DFT results

Sr2Ca2SbBiO in I4mm
functional: DD-r2SCANH
calculated band gap: 1.76 eV